Simulation summary

We ran r2SCAN on HSE06 geometries on a Hf atom occupying an Al lattice site complexed with a N vacancy in 2H-aluminum nitride (charge +1, spin 1/2, about Cs symmetry, nucleus: Hf with 4 N at 2.04 to 2.88 Å, part of the defect and with the most spin) (remark: hardly checked against measurements for such a metal; the orbital term is left out, and may be large; the isotropic part lacks core polarization) and found that its ¹⁷⁷Hf Fermi contact hyperfine interaction is 47.2 MHz and its ¹⁷⁷Hf anisotropic hyperfine parameter b (A∥ = a + 2b) is 26.2 MHz.
We ran RPBE on r2SCAN geometries on Li diffusion via vacancies in hexagonal tantalum diboride (TaB₂) in P6/mmm, No. 191 (on the Ta sublattice, in a pair with one Ta vacancy) (remark: not checked against measurements) and found that its vacancy–solute binding energy, positive for attraction is -0.01 eV.
When a S atom occupying a N lattice site complexed with a Ga vacancy in α-gallium nitride (charge +1, spin 3/2, about C3v symmetry, nucleus: N with 3 Ga at 1.93 to 1.94 Å, with the most spin, mean of 3 alike) is calculated with r2SCAN on HSE06 geometries (remark: the ground state is unsure), the CQ(¹⁴N) is 3.95 MHz and the integrated spin magnetization in the atom's Voronoi volume is 0.825 electrons.
We ran ωB97M-V/SMD//B3LYP-D4 on the aqueous cleavage of the W-O bond of WO2(OH)-OWO2OH (a cluster model of WO3) by H2SO4 (3 further explicit waters, etchant at 1 mol/L, its parts already together, a path on which the metal first binds the new group) (remark: this method missed its lab check; includes the metal's uptake of water; the metal may hold too few waters; forms with a further bridge, which can be much lower, were left out) and found that its electronic energy of the reactant complex relative to the isolated reactants is -109.1 kJ mol⁻¹, its electronic energy of TS1 (W–O bond formation) relative to the isolated reactants is -104.6 kJ mol⁻¹, its electronic energy change from the separated reactants to the first intermediate (metal bearing a new group other than water, bond still intact) is -128.3 kJ mol⁻¹, its Eel(TS2, W–O forming) − Eel(separated reactants) is -104.8 kJ mol⁻¹, its electronic energy, with respect to the isolated reactants, of the second intermediate with the bond unbroken and a new group other than H2O bound to the metal centre is -129.5 kJ mol⁻¹ and its E_elec(TS3, W–O cleavage) − ΣE_elec(isolated reactants) is -87.6 kJ mol⁻¹.